Langmuir–Hinshelwood step Al(CH3)3* + MoF6* → Al(CH3)3F* + MoF5* on Mo(110) | r2SCAN+rVV10//rev-vdW-DF2 (remark: the same calculation in rev-vdW-DF2 missed its lab check; an adsorbed state has a lower form, perhaps behind a barrier; only an estimate, as no saddle converged; the top lies below the separated reactants or products) | ΔE‡ from the separately adsorbed reactants -0.55 eV
reaction NbF2Cl2(g) + e⁻ → NbF2Cl(g) + Cl⁻(g) | r2SCAN-D4//ωB97X-D3(BJ) (remark: not checked against measurements) | 0 K thermochemical limit for the reaction 0.66 eV
gas-phase reaction PtO2 → Pt + O2 | r2SCAN-D4//PBE0-D3(BJ) (remark: not checked against measurements; spin-orbit coupling is treated only roughly; a ground state's spin is unsure) | enthalpy of reaction at 298 K 357.8 kJ mol⁻¹
beta-silicon nitride (P6_3/m, hexagonal), B_i, minimum-energy geometry along the jump path | DFT (PBEsol) (remark: a rival form or path lies close; not checked against measurements) | relaxation volume of the defect with charge -1, electron chemical potential at the VBM 10.1 Å^3 | relaxation volume (charge state -1, electron reservoir at the CBM) 8.0 Å^3
CH3C(O)CHC(C)O(a) → CH3C(O)CHCC(a) + O(a) on the Si-terminated (111) face of CoSi2 | optB88-vdW//rev-vdW-DF2 (remark: the same calculation in rev-vdW-DF2 missed its lab check; the surface itself rearranges) | E_TS − E_IS, with the adsorbed reactant as initial state 0.80 eV
the gas-phase dissociation LaCl2(NHMe)⁻ → LaCl(NHMe) + Cl⁻ | ωB97M-V//ωB97X-D3(BJ) (remark: not checked against measurements) | ΔE of dissociation at 0 K 2.73 eV
elementary step SiClCH2CHCH2* → SiCH2CHCH2* + Cl* on the Si-terminated (011) surface of MnP-type RhSi (axes b < a < c) | r2SCAN+rVV10//rev-vdW-DF2 (remark: the same calculation in rev-vdW-DF2 missed its lab check) | E_TS − E_IS, with the adsorbed reactant as initial state 0.34 eV
bare α-quartz SiO2(0001), closed by siloxane bridges, band of the Hf-Cl stretch of Cl bonded to Hf (one mode per cell) at the reacting site after the step HfCl4 → HfCl3* + Cl*, 1.4 nm² surface cell | DFT (PBEsol) (remark: the product may have lower forms) | mean bond length ⟨r⟩ of the stretching bonds 2.296 Å